We ran DFT (r2SCAN) on Ce$_3$CoC$_4$ (P$\bar{1}$) and found that its shear elastic modulus is 40 GPa and its E is 104 GPa. We ran r²SCAN+rVV10 on YIn$_2$Sn (P4/mmm) and found that its shear elastic modulus is 24 GPa and its E is 64 GPa.